DFT results

According to r2SCAN+U shifted to the HSE06 gap, orthorhombic UK2Br5 (space group No. 62) has a refractive index na at 589 nm of 1.86, a n (E ∥ b, λ = 589 nm) of 1.87 and a RI at 589 nm (along c) of 1.88.